First-principles data

Calculations on trigonal Li3CuCr2F12 [P-3] with r2SCAN yield a computed k-mesh bandgap (can be wider than the actual bandgap, values under 0.1 eV given as 0) of 0.26 eV.
Calculations on orthorhombic SrZrO3 [Pnma] (+2.25% biaxial strain in the (001) plane) with HSE06@PBE yield a computed smallest direct gap of 5.566 eV.